Relaxed structures from a DFT study of an O vacancy near the interface of nitrided SiO2 on Si(001)

They can include metastable forms and reference structures, such as a clean host or a free molecule. Learned potentials proposed many of the starting structures, and made any amorphous part.

A periodic cell (H5N9O78Si169, charge +2), relaxed in r2SCAN:
261
Lattice="12.1738 0 0 0 12.1738 0 0.1774 0.0424 29.7856" pbc="T T T"
O 0.747 5.739 0.134
O 4.854 9.833 0.166
Si 1.597 0.261 0.332
O 7.208 2.539 0.323
Si 10.676 11.716 0.289
Si 8.747 3.034 0.506
Si 4.027 5.365 0.533
O 1.289 3.377 0.63
Si 10.765 7.848 0.555
Si 6.352 10.356 0.58
Si 5.764 1.885 0.652
Si 8.486 6.959 0.677
Si 3.4 9.27 0.692
Si 0.073 6.321 1.547
Si 9.789 1.253 1.721
Si 1.406 2.187 1.743
Si 10.926 9.856 1.775
Si 4.852 3.656 1.904
Si 8.603 4.942 1.877
Si 3.741 7.273 1.867
Si 7.34 8.613 1.869
Si 6.09 0.014 2.014
Si 2.405 10.925 1.962
Si 11.636 1.826 3.091
Si 10.55 5.423 3.076
Si 1.827 6.748 3.118
Si 8.022 0.608 3.2
Si 3.078 2.957 3.245
Si 6.736 4.307 3.189
Si 5.546 7.91 3.219
Si 9.152 9.265 3.213
Si 0.572 10.295 3.223
Si 4.226 11.624 3.298
Si 9.847 7.31 4.444
Si 12.196 0.015 4.537
Si 7.369 2.463 4.544
Si 11.049 3.638 4.524
Si 2.421 4.876 4.492
Si 6.141 6.097 4.597
Si 1.241 8.499 4.585
Si 4.895 9.741 4.577
Si 8.572 11.011 4.65
Si 3.688 1.239 4.696
Si 9.204 3.071 5.891
Si 0.653 4.269 5.915
Si 4.264 5.484 5.88
Si 8.015 6.716 5.867
Si 11.589 7.915 5.917
Si 3.072 9.13 5.928
Si 6.719 10.377 5.939
Si 1.825 0.613 5.958
Si 5.566 1.849 5.955
Si 10.416 11.599 5.96
Si 6.134 0.017 7.322
Si 9.795 1.26 7.299
Si 1.251 2.463 7.309
Si 4.906 3.685 7.286
Si 8.593 4.901 7.271
Si 12.213 6.098 7.288
Si 3.684 7.298 7.288
Si 7.371 8.529 7.266
Si 11.011 9.745 7.301
Si 2.465 10.953 7.301
Si 6.746 4.312 8.629
Si 5.529 7.919 8.625
Si 7.976 0.629 8.651
Si 11.608 1.864 8.671
Si 3.084 3.073 8.657
Si 10.399 5.516 8.656
Si 1.861 6.708 8.66
Si 9.175 9.148 8.65
Si 0.659 10.337 8.672
Si 4.292 11.58 8.655
Si 3.676 1.236 10.006
Si 7.358 2.469 9.98
Si 11.019 3.704 10.021
Si 2.498 4.905 10.042
Si 6.147 6.126 10.029
Si 9.783 7.335 10.038
Si 4.896 9.738 10.005
Si 8.572 10.97 10.016
Si 12.226 12.185 10.005
Si 1.255 8.516 10.054
Si 5.521 1.863 11.314
Si 9.183 3.101 11.34
Si 6.723 10.352 11.35
Si 1.863 0.615 11.384
Si 0.673 4.295 11.399
Si 4.324 5.552 11.415
Si 7.965 6.727 11.415
Si 11.592 7.937 11.428
Si 3.078 9.134 11.411
Si 10.41 11.57 11.361
Si 9.831 1.267 12.645
Si 6.077 0.021 12.652
Si 1.298 2.454 12.737
Si 4.981 3.689 12.693
Si 8.582 4.882 12.762
Si 12.209 6.1 12.779
Si 3.715 7.366 12.842
Si 7.341 8.565 12.764
Si 10.986 9.777 12.792
Si 2.419 10.953 12.768
Si 7.95 0.675 13.877
Si 3.186 3.07 14.035
Si 11.636 1.834 14.072
Si 6.768 4.266 14.136
Si 9.143 9.184 14.148
Si 4.267 11.57 14.059
Si 10.406 5.433 14.161
Si 1.831 6.744 14.169
Si 5.567 7.993 14.226
Si 0.602 10.375 14.215
Si 8.522 11.152 15.335
Si 3.756 1.244 15.397
Si 7.404 2.378 15.384
Si 2.526 4.851 15.387
Si 9.768 7.286 15.432
Si 11.028 3.585 15.527
Si 6.172 6.067 15.518
Si 12.177 0.07 15.556
Si 1.181 8.54 15.603
Si 4.97 9.905 15.576
Si 10.102 0.038 16.729
Si 5.748 1.313 16.655
Si 9.34 2.451 16.735
Si 0.882 3.883 16.742
Si 6.615 11.257 16.74
Si 1.866 0.931 16.755
Si 4.179 5.832 16.765
Si 7.913 6.968 16.827
Si 3.189 8.906 16.828
Si 11.388 8.091 16.904
H 10.793 9.458 16.945
O 3.707 7.37 17.026
O 7.268 8.505 17.061
O 1.388 2.416 17.296
H 5.571 1.893 18.014
O 0.738 4.903 17.996
O 2.351 12.166 18.009
O 8.956 3.263 18.155
O 4.279 5.197 18.26
N 9.959 11.382 18.272
O 0.42 10.511 18.36
N 7.194 10.842 18.392
N 3.017 9.505 18.459
Si 7.059 9.136 18.563
Si 1.958 10.814 18.824
O 5.583 8.75 19.054
Si 8.478 11.716 19.146
Si 8.441 6.728 19.15
Si 11.215 10.608 19.214
O 8.187 1.144 19.346
Si 11.249 7.495 19.256
O 8.168 8.338 19.456
Si 8.354 2.754 19.586
Si 0.883 5.248 19.573
Si 4.083 8.767 19.637
N 10.015 6.248 19.7
O 0.489 6.824 19.733
Si 3.851 5.619 19.783
O 7.293 5.896 19.893
O 3.719 7.225 19.966
N 11.007 9.047 20.048
O 6.912 3.35 20.062
O 2.382 4.991 20.098
O 11.923 4.377 20.337
O 1.949 11.044 20.418
O 11.368 11.723 20.399
Si 10.408 4.837 20.736
O 4.976 4.986 20.747
O 8.782 11.191 20.652
Si 6.59 4.777 20.835
N 9.402 3.361 20.852
O 4.054 9.669 20.985
Si 10.13 11.693 21.447
Si 2.911 10.617 21.646
Si 10.771 9.026 21.787
O 9.913 0.926 22.11
O 9.467 8.182 22.205
Si 9.356 2.41 22.344
O 10.495 5.378 22.281
O 3.449 12 22.279
O 10.517 10.501 22.44
O 12.074 8.465 22.569
O 2.175 9.754 22.781
O 5.831 0.528 23.047
O 7.881 2.194 23.029
Si 7.05 5.508 23.117
O 7.421 7.1 23.288
O 10.417 3.032 23.373
Si 4.292 0.366 23.531
O 5.48 5.39 23.451
O 0.454 4.48 23.603
Si 11.021 4.516 23.559
Si 8.691 8.069 23.63
Si 0.969 9.099 23.61
Si 6.992 1.19 23.965
O 2.941 5.209 24.008
O 3.869 1.826 24.132
O 7.912 4.691 24.253
O 8.336 9.541 24.269
O 7.884 12.161 24.527
Si 4.419 5.393 24.633
H 9.541 7.394 24.605
O 1.477 7.892 24.557
O 0.356 10.222 24.587
Si 1.605 4.642 24.713
O 4.127 11.457 24.727
O 10.41 5.038 24.957
Si 8.68 10.893 25.115
O 10.237 11.346 25.076
O 6.203 1.921 25.232
Si 4.651 2.455 25.434
O 1.871 3.28 25.537
O 4.694 4.074 25.542
Si 8.943 4.608 25.513
O 4.575 6.779 25.45
Si 11.624 10.867 25.739
O 5.305 9.404 25.825
O 1.153 5.656 25.87
Si 0.912 7.225 25.918
O 11.505 7.438 26.142
Si 4.327 10.675 26.105
O 9.013 3.122 26.17
Si 5.237 7.888 26.423
O 0.291 12.04 26.464
O 8.515 5.61 26.686
O 2.941 10.047 26.693
O 8.302 10.693 26.682
O 6.71 7.462 26.846
N 3.772 2.019 26.881
O 11.247 9.853 26.939
Si 2.289 2.907 27.052
O 1.643 7.825 27.216
O 9.226 8.118 27.206
O 4.858 11.728 27.241
Si 10.817 8.349 27.277
H 7.268 1.28 27.443
Si 8.116 6.972 27.423
O 10.789 1.53 27.477
Si 9.359 2.265 27.507
Si 12.218 0.844 27.725
N 8.205 1.028 27.738
O 1.161 1.987 27.718
O 4.244 7.971 27.708
Si 2.829 8.772 27.694
Si 4.197 0.821 28.026
O 2.338 4.213 28.043
Si 8.409 11.537 28.059
O 9.462 3.311 28.772
O 11.34 8.002 28.761
O 9.828 11.362 28.858
O 2.934 0.374 28.952
O 5.309 1.458 29.018
O 7.984 6.689 29.004
O 7.281 10.866 29.015
H 5.126 5.618 29.171
O 2.542 9.203 29.22
N 0.192 0.099 29.323
Si 2.087 4.669 29.587

A periodic cell (H5N9O78Si169, charge +1, net moment 1 μB), relaxed in r2SCAN:
261
Lattice="12.1738 0 0 0 12.1738 0 0.1774 0.0424 29.7856" pbc="T T T"
O 4.945 9.769 0.107
O 0.769 5.743 0.157
O 7.226 2.597 0.286
Si 10.71 11.755 0.341
Si 1.621 0.292 0.368
Si 8.772 3.056 0.586
O 1.373 3.355 0.569
Si 4.072 5.372 0.57
Si 10.827 7.885 0.625
Si 6.408 10.352 0.609
Si 5.799 1.91 0.67
Si 3.502 9.209 0.69
Si 8.542 7.014 0.805
Si 0.104 6.323 1.59
Si 1.439 2.208 1.746
Si 9.798 1.266 1.752
Si 10.966 9.893 1.808
Si 4.878 3.65 1.918
Si 8.632 4.962 1.917
Si 3.803 7.266 1.909
Si 7.389 8.661 1.946
Si 2.447 10.883 1.895
Si 6.117 0.023 1.992
Si 11.665 1.849 3.096
Si 10.584 5.436 3.113
Si 1.868 6.742 3.14
Si 8.035 0.604 3.223
Si 6.756 4.314 3.218
Si 0.632 10.295 3.225
Si 3.093 2.964 3.256
Si 5.594 7.911 3.269
Si 9.208 9.293 3.27
Si 4.245 11.612 3.269
Si 0.063 0.02 4.513
Si 7.39 2.459 4.544
Si 11.069 3.639 4.536
Si 2.45 4.869 4.5
Si 9.876 7.322 4.462
Si 6.167 6.092 4.623
Si 1.268 8.5 4.585
Si 4.909 9.752 4.574
Si 3.708 1.218 4.672
Si 8.595 11.026 4.676
Si 5.578 1.835 5.945
Si 9.22 3.065 5.899
Si 0.677 4.262 5.922
Si 4.285 5.473 5.894
Si 8.044 6.709 5.884
Si 11.621 7.909 5.926
Si 3.097 9.122 5.932
Si 6.737 10.365 5.946
Si 1.851 0.605 5.952
Si 10.454 11.608 5.958
Si 9.817 1.254 7.29
Si 1.271 2.449 7.296
Si 4.921 3.665 7.275
Si 8.609 4.89 7.267
Si 0.056 6.085 7.28
Si 3.697 7.288 7.279
Si 7.379 8.515 7.259
Si 11.027 9.742 7.285
Si 2.476 10.941 7.291
Si 6.148 12.178 7.309
Si 7.992 0.609 8.636
Si 3.099 3.049 8.65
Si 6.755 4.288 8.619
Si 10.417 5.497 8.648
Si 5.539 7.897 8.618
Si 9.192 9.127 8.634
Si 4.306 11.556 8.642
Si 11.626 1.85 8.662
Si 1.875 6.688 8.651
Si 0.672 10.323 8.664
Si 3.685 1.206 9.987
Si 7.363 2.445 9.966
Si 11.032 3.685 10.006
Si 2.504 4.88 10.024
Si 6.146 6.099 10.013
Si 9.797 7.312 10.027
Si 1.256 8.491 10.033
Si 4.897 9.709 9.992
Si 8.576 10.942 9.994
Si 12.231 12.167 9.99
Si 5.522 1.824 11.3
Si 9.192 3.068 11.315
Si 6.727 10.327 11.326
Si 10.415 11.528 11.336
Si 1.875 0.581 11.364
Si 0.679 4.265 11.381
Si 4.324 5.518 11.396
Si 7.967 6.697 11.384
Si 11.611 7.902 11.418
Si 3.076 9.098 11.388
Si 9.817 1.222 12.603
Si 6.058 12.149 12.639
Si 1.31 2.423 12.709
Si 4.971 3.653 12.671
Si 8.584 4.853 12.726
Si 7.34 8.53 12.725
Si 2.403 10.903 12.741
Si 12.229 6.062 12.774
Si 3.696 7.323 12.824
Si 10.991 9.739 12.775
Si 7.938 0.636 13.849
Si 11.639 1.757 14
Si 3.187 3.03 14.03
Si 4.234 11.508 14.041
Si 6.769 4.208 14.087
Si 10.4 5.405 14.116
Si 9.14 9.147 14.103
Si 1.849 6.68 14.19
Si 5.549 7.972 14.166
Si 0.61 10.318 14.209
Si 8.494 11.099 15.298
Si 3.71 1.185 15.365
Si 7.387 2.337 15.366
Si 11.03 3.522 15.404
Si 2.552 4.785 15.45
Si 6.193 6.043 15.428
Si 9.755 7.256 15.405
Si 12.162 12.193 15.527
Si 1.17 8.47 15.613
Si 4.911 9.826 15.562
Si 5.705 1.24 16.589
Si 9.381 2.385 16.615
Si 1.824 0.905 16.739
Si 0.812 3.818 16.669
Si 4.274 5.815 16.701
Si 7.881 6.966 16.746
Si 6.564 11.197 16.661
Si 10.075 12.169 16.665
Si 3.159 8.804 16.836
Si 11.334 8.093 16.885
H 10.766 9.469 16.925
O 7.197 8.478 17.039
O 3.679 7.257 17.207
O 1.34 2.388 17.314
O 0.495 4.876 17.884
H 5.482 1.732 17.972
O 2.303 12.144 18.014
O 9.105 3.207 18.069
N 9.89 11.379 18.245
O 4.679 5.243 18.411
O 0.355 10.502 18.408
N 7.103 10.811 18.356
Si 6.968 9.115 18.526
N 2.944 9.463 18.465
Si 1.905 10.797 18.816
O 5.503 8.671 19.037
Si 8.296 6.716 19.066
Si 8.388 11.698 19.073
Si 11.098 7.521 19.227
Si 11.127 10.629 19.209
O 8.084 1.139 19.279
O 6.719 3.358 19.329
Si 8.274 2.751 19.372
Si 0.656 5.217 19.437
O 8.041 8.302 19.456
Si 5.966 4.743 19.565
Si 4.015 8.758 19.623
N 9.845 6.258 19.677
O 0.318 6.783 19.711
O 2.223 4.96 19.848
Si 3.663 5.644 19.814
O 7.07 5.875 19.784
O 3.604 7.216 20.049
N 10.89 9.064 20.063
O 11.736 4.336 20.251
O 1.934 11.041 20.419
O 11.257 11.757 20.396
O 8.668 11.181 20.592
O 4.783 4.831 20.689
Si 10.227 4.85 20.664
N 9.117 3.431 20.765
O 4.038 9.641 20.98
Si 9.98 11.735 21.398
Si 2.901 10.599 21.629
Si 10.671 9.091 21.793
O 9.643 0.976 22.006
O 10.412 5.386 22.208
Si 9.171 2.486 22.255
O 9.383 8.238 22.297
O 3.501 11.951 22.273
O 10.389 10.574 22.427
O 11.986 8.57 22.587
O 2.164 9.729 22.761
O 5.884 0.516 23.092
O 7.75 2.402 23.065
O 10.331 3.045 23.226
O 5.589 5.334 23.253
Si 4.343 0.28 23.537
Si 10.937 4.514 23.472
O 0.386 4.46 23.561
O 7.268 7.501 23.602
Si 0.923 9.165 23.603
Si 8.699 8.318 23.762
Si 6.987 1.296 23.998
O 2.876 5.354 23.958
O 3.839 1.707 24.155
Si 6.677 6.148 24.159
O 8.406 9.806 24.304
Si 4.408 5.26 24.377
O 1.379 7.925 24.541
O 8.028 0.228 24.555
O 0.408 10.333 24.576
Si 1.527 4.682 24.677
H 9.503 7.583 24.733
O 4.225 11.322 24.69
O 7.675 5.136 24.873
O 10.313 5.066 24.852
O 5.248 6.638 25.146
O 10.356 11.52 25.117
Si 8.791 11.131 25.171
O 6.162 1.95 25.266
Si 4.596 2.399 25.435
O 4.633 4.035 25.356
O 1.931 3.369 25.508
Si 9.018 4.776 25.776
O 1.001 5.687 25.791
Si 11.731 10.99 25.77
Si 0.806 7.263 25.904
O 5.474 9.391 25.894
Si 4.413 10.64 26.126
O 11.427 7.531 26.198
O 9.016 3.255 26.304
Si 5.457 7.855 26.384
O 0.421 12.141 26.486
O 3.067 9.909 26.653
O 8.376 10.854 26.697
O 6.913 7.399 26.808
N 3.759 2.076 26.898
O 8.991 5.797 27.003
O 11.37 9.957 26.952
Si 2.289 3.001 27.067
O 1.629 7.783 27.171
O 4.837 11.771 27.21
O 10.793 1.538 27.422
O 4.227 7.642 27.377
O 9.268 8.369 27.396
Si 10.879 8.499 27.385
Si 9.396 2.318 27.607
Si 8.293 7.112 27.612
Si 2.909 8.609 27.616
O 1.124 2.126 27.707
Si 12.246 0.918 27.764
N 8.234 1.102 27.852
H 7.269 1.41 27.87
Si 4.202 0.863 28.048
O 2.366 4.326 28.012
Si 8.458 11.604 28.136
O 11.445 8.099 28.822
O 2.923 0.43 28.928
O 9.566 3.338 28.864
O 9.887 11.377 28.879
O 5.349 1.484 28.997
O 7.321 10.874 29.017
O 7.935 6.861 29.136
O 2.75 8.991 29.146
H 5.155 5.623 29.19
N 0.212 0.166 29.331
Si 2.132 4.708 29.607

A periodic cell (H5N9O78Si169, charge +1, net moment 1 μB), relaxed in r2SCAN:
261
Lattice="12.1738 0 0 0 12.1738 0 0.1774 0.0424 29.7856" pbc="T T T"
O 0.745 5.764 0.142
O 4.891 9.822 0.149
O 7.224 2.602 0.317
Si 10.715 11.734 0.335
Si 1.633 0.297 0.37
Si 8.774 3.054 0.575
O 1.314 3.395 0.618
Si 4.041 5.378 0.55
Si 10.776 7.887 0.594
Si 6.377 10.361 0.609
Si 5.79 1.917 0.666
Si 8.494 7.003 0.728
Si 3.444 9.254 0.704
Si 0.078 6.343 1.564
Si 9.799 1.259 1.742
Si 1.424 2.214 1.748
Si 10.953 9.88 1.809
Si 4.859 3.662 1.905
Si 8.615 4.972 1.892
Si 3.771 7.28 1.881
Si 7.361 8.645 1.913
Si 2.437 10.918 1.943
Si 6.109 0.033 1.998
Si 11.653 1.842 3.102
Si 10.564 5.442 3.095
Si 1.847 6.751 3.125
Si 8.031 0.609 3.218
Si 6.743 4.32 3.201
Si 5.569 7.911 3.248
Si 0.612 10.299 3.237
Si 3.086 2.968 3.255
Si 9.178 9.284 3.251
Si 4.247 11.629 3.292
Si 0.046 0.02 4.526
Si 7.382 2.467 4.534
Si 11.057 3.644 4.524
Si 2.434 4.878 4.49
Si 9.863 7.324 4.452
Si 6.153 6.097 4.606
Si 1.259 8.502 4.585
Si 4.905 9.752 4.571
Si 3.703 1.233 4.684
Si 8.585 11.022 4.664
Si 5.577 1.845 5.948
Si 9.211 3.068 5.892
Si 0.664 4.267 5.914
Si 4.274 5.478 5.884
Si 8.033 6.71 5.872
Si 11.61 7.911 5.922
Si 3.093 9.124 5.928
Si 6.732 10.366 5.943
Si 1.843 0.609 5.954
Si 10.439 11.604 5.959
Si 9.808 1.256 7.288
Si 1.262 2.455 7.294
Si 4.916 3.675 7.275
Si 8.603 4.894 7.266
Si 0.048 6.089 7.278
Si 3.694 7.29 7.278
Si 7.381 8.517 7.26
Si 11.025 9.743 7.29
Si 2.475 10.944 7.288
Si 6.145 12.181 7.309
Si 7.988 0.61 8.64
Si 3.094 3.053 8.647
Si 6.751 4.293 8.621
Si 1.872 6.691 8.648
Si 5.54 7.898 8.617
Si 9.191 9.128 8.641
Si 4.304 11.56 8.642
Si 11.621 1.852 8.661
Si 10.412 5.499 8.65
Si 0.673 10.324 8.663
Si 3.685 1.212 9.986
Si 7.363 2.447 9.965
Si 11.031 3.688 10.006
Si 2.503 4.884 10.025
Si 6.148 6.104 10.016
Si 9.799 7.313 10.031
Si 1.26 8.493 10.035
Si 4.901 9.713 9.989
Si 8.578 10.945 9.997
Si 0.06 12.169 9.988
Si 5.523 1.828 11.302
Si 9.192 3.071 11.316
Si 6.728 10.328 11.33
Si 10.421 11.532 11.338
Si 1.877 0.585 11.365
Si 0.68 4.268 11.385
Si 4.325 5.521 11.401
Si 7.969 6.701 11.391
Si 11.616 7.904 11.424
Si 3.082 9.099 11.391
Si 9.824 1.227 12.605
Si 6.065 12.154 12.643
Si 1.316 2.428 12.71
Si 4.978 3.657 12.677
Si 8.589 4.856 12.733
Si 7.342 8.534 12.738
Si 2.41 10.909 12.742
Si 12.237 6.065 12.784
Si 3.703 7.328 12.83
Si 10.998 9.743 12.779
Si 7.946 0.64 13.849
Si 11.646 1.765 14.002
Si 3.191 3.037 14.03
Si 4.243 11.511 14.042
Si 6.777 4.216 14.096
Si 10.405 5.41 14.124
Si 9.147 9.152 14.108
Si 1.858 6.686 14.197
Si 5.557 7.974 14.18
Si 0.619 10.32 14.21
Si 8.505 11.106 15.298
Si 3.721 1.191 15.364
Si 7.397 2.339 15.366
Si 11.039 3.527 15.414
Si 9.769 7.265 15.41
Si 12.169 0.023 15.525
Si 2.568 4.791 15.461
Si 6.209 6.046 15.452
Si 1.181 8.479 15.625
Si 4.925 9.833 15.572
Si 5.717 1.247 16.592
Si 9.387 2.392 16.628
Si 1.834 0.904 16.737
Si 0.826 3.827 16.68
Si 4.292 5.813 16.742
Si 6.584 11.203 16.671
Si 10.087 12.166 16.674
Si 7.9 6.979 16.764
Si 11.35 8.092 16.897
Si 3.171 8.816 16.857
H 10.787 9.472 16.906
O 7.209 8.489 17.045
O 3.695 7.267 17.189
O 1.351 2.388 17.303
O 0.528 4.884 17.893
H 5.496 1.744 17.973
O 2.317 12.134 17.995
O 9.115 3.219 18.07
N 9.905 11.376 18.243
O 4.68 5.247 18.426
O 0.367 10.501 18.403
N 7.121 10.822 18.357
Si 6.979 9.126 18.537
N 2.956 9.467 18.477
Si 1.913 10.801 18.828
O 5.511 8.691 19.041
Si 8.318 6.727 19.087
Si 8.408 11.709 19.083
Si 11.112 7.525 19.249
Si 11.143 10.624 19.219
O 8.104 1.15 19.263
O 6.738 3.367 19.331
Si 8.297 2.762 19.388
Si 0.674 5.222 19.454
O 8.058 8.315 19.458
Si 5.983 4.747 19.583
N 9.862 6.264 19.693
O 0.338 6.791 19.71
Si 4.03 8.781 19.653
O 7.073 5.893 19.762
O 2.24 4.97 19.867
Si 3.677 5.658 19.86
O 3.625 7.233 20.059
N 10.9 9.066 20.065
O 11.746 4.338 20.243
O 1.947 11.066 20.419
O 11.276 11.756 20.392
O 8.689 11.194 20.595
O 4.809 4.841 20.709
Si 10.246 4.853 20.697
N 9.139 3.433 20.772
O 4.048 9.687 20.988
Si 10.007 11.738 21.41
Si 2.9 10.634 21.653
Si 10.672 9.082 21.809
O 9.696 0.988 21.996
O 10.466 5.384 22.229
Si 9.185 2.482 22.273
O 9.374 8.244 22.28
O 3.464 11.995 22.3
O 10.407 10.573 22.429
O 11.997 8.556 22.576
O 2.154 9.735 22.747
O 7.749 2.343 23.03
O 5.848 0.513 23.11
O 10.334 3.055 23.24
O 5.574 5.457 23.344
Si 7.175 5.734 23.426
O 0.437 4.435 23.546
Si 10.995 4.504 23.5
Si 4.303 0.337 23.574
Si 0.921 9.166 23.605
O 7.393 7.334 23.709
Si 8.729 8.264 23.785
O 2.951 5.239 23.895
Si 6.967 1.281 24.005
O 3.854 1.792 24.158
O 8.391 9.761 24.31
Si 4.451 5.432 24.506
O 0.372 10.355 24.532
O 7.983 0.188 24.562
Si 1.618 4.659 24.635
O 7.796 4.841 24.646
O 1.385 7.961 24.567
H 9.695 7.647 24.689
O 4.139 11.393 24.73
O 10.408 5.034 24.901
O 10.316 11.524 25.111
Si 8.757 11.091 25.169
O 6.174 1.977 25.264
O 4.619 6.82 25.326
Si 4.622 2.497 25.436
O 4.682 4.118 25.426
O 1.915 3.333 25.508
Si 9.03 4.671 25.69
Si 11.685 10.959 25.745
O 1.132 5.682 25.76
Si 0.881 7.24 25.927
O 5.395 9.412 25.882
Si 4.37 10.658 26.139
O 11.487 7.418 26.238
O 9.095 3.166 26.278
Si 5.304 7.855 26.38
O 0.391 12.07 26.509
O 3.001 9.986 26.704
O 8.366 10.826 26.709
O 6.771 7.341 26.762
N 3.777 2.098 26.899
O 8.825 5.694 26.902
O 11.289 9.879 26.87
Si 2.287 2.98 27.053
O 1.688 7.776 27.202
O 4.844 11.778 27.228
O 9.216 8.249 27.268
Si 10.821 8.416 27.32
O 10.807 1.49 27.486
Si 8.17 7.038 27.492
Si 9.416 2.284 27.609
O 1.151 2.066 27.708
O 4.299 7.88 27.656
Si 2.892 8.698 27.694
Si 12.263 0.87 27.77
H 7.279 1.383 27.844
N 8.244 1.079 27.884
Si 4.212 0.879 28.035
O 2.32 4.294 28.026
Si 8.456 11.579 28.139
O 11.359 8.115 28.8
O 9.563 3.327 28.859
O 9.884 11.338 28.893
O 2.948 0.447 28.957
O 5.358 1.493 29.001
O 7.314 10.866 29.035
O 7.921 6.83 29.062
H 5.133 5.625 29.182
O 2.61 9.126 29.212
N 0.228 0.132 29.351
Si 2.095 4.707 29.597
